Computed values

Q: What does TASK on r²SCAN geometries give for beryllium-doped 4H-SiC (P6_3mc) containing 1.3×10²¹ cm⁻³ of substitutional Be_Si (2.78% of that sublattice) (neutral impurity under periodic boundary conditions, hexagonal-layer site surrounded by 4 C, site-symmetry group 3m, cell held at the undoped r2SCAN lattice, without spin-orbit coupling) (remark: the same calculation in HSE06 missed its lab check; another form is close in energy, and other methods may prefer it)?
A: The Drude optical mass parallel to c for the rigid valence bands of the undoped host with the same number of holes is 1.01 m0 and the m*_opt ⊥ c (rigid-band model of the undoped host at the same hole density) is 1.10 m0.